Simulation summary

[r2SCAN+rVV10 with HSE06 band edges] BaMgBiF (P4/nmm), C on Bi's site: emission width at 300 K (electron capture at charge 0) = 0.31 eV
[r2SCAN+rVV10 with HSE06 band edges] Sr2MgBiSb (Cmc21), Sb vacancy: transition level above valence band (+2/+1) = 0.32 eV, transition level below conduction band (+2/+1) = 0.86 eV, transition level above valence band (+1/0) = 1.08 eV, transition level below conduction band (+1/0) = 0.10 eV
[r2SCAN with HSE06 band edges] Pb4ZrTi3O12 (I4mm), Pb vacancy (remark: further charges may be stable): unpaired electrons (charge -1) = 1, unpaired electrons (charge -2) = 0.00
[r²SCAN] alpha-BBO (BBO), (0001) surface plane, top layer Ba, then B3O6, from the bulk band edges: electron affinity = 0.52 eV
[r²SCAN] ZnxMg1−xTiO3 (x = 0.125) (R-3), random substitutional alloy: formation energy = -3.17 eV/atom
[HSE06] CaGeO3 wollastonite (P-1), (010) surface, ending in Ge over CaO, from the bulk band edges: electron affinity = 1.51 eV
[HSE06] ordered In0.2Al0.8Sb (Imm2), (010) surface plane, top layer AlSb, then AlSb, AlSb and InSb, from the bulk band edges: ionization energy = 5.08 eV
[r2SCAN+rVV10 with HSE06 band edges] ordered SiSe0.5S1.5 (Cm), F at the S position (FS), at (0.12, 0, 0.91), Wyckoff 2a: unpaired electrons (charge +1) = 0.00, unpaired electrons (charge 0) = 1, unpaired electrons (charge -1) = 0.00
[r2SCAN+rVV10 with HSE06 band edges] PNF2 (Cmc21), O at the N position (ON), Δμ at the growth limit of lowest defect ΔHf (remark: further charges may be stable): formation energy with Fermi level at valence band top (charge +1) = -1.99 eV, formation energy with Fermi level at valence band top (charge 0) = 1.94 eV, formation energy with Fermi level at valence band top (charge -1) = 5.72 eV
[r2SCAN+U] YTixMn1−xO3 (x = 0.25) (Pnma), random substitutional alloy: mean sizes of spin moments in atomic spheres (Mn) = 3.64 μB, mean sizes of spin moments in atomic spheres (Ti) = 0.06 μB
[r2SCAN with HSE06 band edges] BeAl2SiN4 (I-42m), Mg at the Al position (MgAl) (remark: further charges may be stable): transition level above valence band (0/-1) = 1.34 eV, transition level below conduction band (0/-1) = 3.35 eV
[r2SCAN+U] Mg4W2O9 (C2/c): theoretical band gap = 1.56 eV